1. hcp Al [P63/mmc], neutral H interstitial, 48-atom cell: GGA-PBE (remark: doubtful) DOS within ~0.4 eV of E_F 0.438 states/eV per atom
2. Li2BaSi [Pmmn], neutral missing Ba atom, supercell size: 32 atoms: GGA-PBE DOS within ~0.4 eV of E_F 0.316 states/eV per atom
3. TaNb2W3C5 [Cm]: optB88-vdW DOS within ~0.4 eV of E_F 0.411 states/eV per atom, mixing enthalpy with respect to Cm Nb3W3C5 and Cm Ta3W3C5 -3.239 meV/atom
4. InAlNSb [R3m], Ge dopant on a Sb site, 1-in-7 replacement: GGA-PBEsol (remark: doubtful) DOS within ~0.4 eV of E_F 0.246 states/eV per atom
5. SrCu2Ge2 [I4/mmm], neutral Ge vacancy, 25-atom cell: DFT-LDA DOS within ~0.4 eV of E_F 0.360 states/eV per atom
6. PdCoNi [P3m1]: LAK DOS within ~0.4 eV of E_F 0.923 states/eV per atom, spin polarization ratio near the Fermi energy -71.38 %, maximum local spin moment 2.090 Bohr magnetons
7. TaWCSi [P-1], under +1.2% of biaxial strain in the (001) plane (on the ordered crystal's own axes): PW91 DOS within ~0.4 eV of E_F 0.409 states/eV per atom
8. Cu [Fm-3m], Hf substitutional, 1-in-27 replacement: r²SCAN DOS within ~0.4 eV of E_F 0.322 states/eV per atom
9. NaCl-type HfC, neutral H at an interstitial site, supercell size: 32 atoms: rSCAN DOS within ~0.4 eV of E_F 0.123 states/eV per atom
10. hP12-WB2: rSCAN (remark: doubtful: the average over energy may be far from the value at the Fermi level itself, and can even change the other way) DOS within ~0.4 eV of E_F 0.265 states/eV per atom
11. Ga5P2Bi3 [Imm2], Si dopant on a Ga site (next to 4 Bi), 10% Si doping: DFT-LDA DOS within ~0.4 eV of E_F 0.175 states/eV per atom
12. ordered Ba0.5Ca0.5Sb2 [Pm], Cd dopant on a Sb site (site 4 of 4), 1-in-16 replacement: r²SCAN DOS within ~0.4 eV of E_F 0.254 states/eV per atom
13. Al2NP [R-3m]: TPSS DOS within ~0.4 eV of E_F 0.183 states/eV per atom
14. Li2NbOsO6 [R3]: DFT-LDA (remark: doubtful) DOS within ~0.4 eV of E_F 0.513 states/eV per atom
15. Pt4AlGa7 [P-43m]: GGA-PBEsol (remark: doubtful) DOS within ~0.4 eV of E_F 0.339 states/eV per atom
16. ThCr2Si2-type BaPd2As2: r2SCAN+rVV10 DOS within ~0.4 eV of E_F 0.461 states/eV per atom
17. NbMoSSe3 [P3m1], neutral Mo-on-Nb antisite, supercell size: 24 atoms: GGA-PBE (remark: doubtful) DOS within ~0.4 eV of E_F 0.321 states/eV per atom
18. NaCl-type TbTe: GGA-PBEsol (remark: doubtful) DOS within ~0.4 eV of E_F 3.590 states/eV per atom, spin polarization ratio near the Fermi energy -90.02 %
19. L10 PdPt, neutral O at an interstitial site, supercell size: 32 atoms: optB86b-vdW (remark: doubtful) DOS within ~0.4 eV of E_F 1.407 states/eV per atom
20. K2WBr2Cl4 [I4/mmm]: GGA-PBE (remark: doubtful) DOS within ~0.4 eV of E_F 0.773 states/eV per atom
21. LaPt3Si [Pmm2]: r2SCAN+D3(BJ) DOS within ~0.4 eV of E_F 0.487 states/eV per atom
22. CaGa [Cmcm]: GGA-PBEsol DOS within ~0.4 eV of E_F 0.503 states/eV per atom
23. IrNiSi [P-62m]: DFT-LDA DOS within ~0.4 eV of E_F 0.536 states/eV per atom
24. LaRhAs [I41md], Si dopant on an As site, 25% Si doping: r²SCAN DOS within ~0.4 eV of E_F 0.527 states/eV per atom
25. MoRu2Al [Fm-3m], Re substituting for Mo, 1 in 8: revPBE (remark: doubtful) DOS within ~0.4 eV of E_F 0.807 states/eV per atom
26. AlB2-type MnB2 [P6/mmm], neutral interstitial B, supercell size: 24 atoms: GGA-PBE DOS within ~0.4 eV of E_F 0.358 states/eV per atom, spin polarization ratio near the Fermi energy 5.72 %, cell spin magnetic moment 0.832 Bohr magnetons, maximum local spin moment 2.295 Bohr magnetons
27. MoSi [P213], Bi dopant on a Si site, 25% Bi doping: SCAN DOS within ~0.4 eV of E_F 0.544 states/eV per atom
28. TiPtNi2Si4 [Pm], Co dopant on a Ni site (site 1 of 2), 1-in-8 replacement: r2SCAN+rVV10 DOS within ~0.4 eV of E_F 0.509 states/eV per atom
29. SnSi2 [I4/mmm]: r²SCAN DOS within ~0.4 eV of E_F 0.410 states/eV per atom
30. ordered Ta0.25Nb0.75O2 [Cmmm], N dopant on an O site (site 2 of 3), 1-in-16 replacement: GGA-PBEsol DOS within ~0.4 eV of E_F 0.454 states/eV per atom
31. alpha-Sn [Fd-3m]: GGA-PBE DOS within ~0.4 eV of E_F 0.104 states/eV per atom
32. ZrRuP [Pnma]: GGA-PBEsol DOS within ~0.4 eV of E_F 0.550 states/eV per atom